Simulation summary

[MACE-MPA-0 (machine-learned potential)] Sc2Ti2BiSb (Cmcm): bulk modulus K = 76 GPa
[DFT (r2SCAN)] trigonal CoP₂O₆ (P-31m), lattice fixed to that of CoAs₂O₆: magnetic moment per atom = 0.33 μB per atom
[DFT (r2SCAN)] B2NSb (R3m): ρ = 5.363 g/cc, avg. NN distance rNN = 1.788 Å, a = 3.282 Å, c-axis length = 31.35 Å, ⟨dNN⟩ (N site, 4-fold coordination) = 1.844 Å
[hybrid DFT (HSE06)] tetragonal Ti₂MnIr₂PdAl₂ (P-4m2), (001) in-plane biaxial strain of +2.4%: theoretical bandgap energy = 0.00 eV
[DFT (PBEsol)] tetragonal MgSb₂O₆ (P-42₁m), lattice fixed to that of MgBi₂O₆: polycrystalline shear modulus in the Voigt-Reuss-Hill approximation = 60.71 GPa, VRH-averaged elastic modulus E = 144.8 GPa, C11 = 122.4 GPa, C12 = 40.57 GPa, C13 = 51.42 GPa, C33 = 194.0 GPa
[DFT (PBEsol)] tetragonal Li₂MnSnSe₄ (I-4), (110) in-plane biaxial strain of -1.5%: electron effective mass = 0.84 m_e
[hybrid DFT (HSE06)] In3GaGe4O14 (R-3m): volume = 10.2 Å^3/atom
[vdW-DF-cx] Ir7Ge2Si2 (P3m1) (remark: doubtful: it includes the strain energy of another functional's geometry): enthalpy of formation = -0.07 eV/atom
[WC] tetragonal Ti₂FeAuCo₂Al₂ (P-4m2) (remark: not the ground state): magnetic moment per atom = 0.15 μB per atom
[DFT (PBEsol)] orthorhombic Ta₅Al (Cmmm): volume = 17.3 Å^3/atom
[MACE-MPA-0 (machine-learned potential)] hexagonal Mg₄Pt₂GaSn (P-6m2) (remark: without LO-TO splitting): top zone-centre optical mode = 307 cm-1
[rev-vdW-DF2] trigonal WMoSSe₂Te (P3m1), (0001) in-plane biaxial strain of +2%: volume = 21.6 Å^3/atom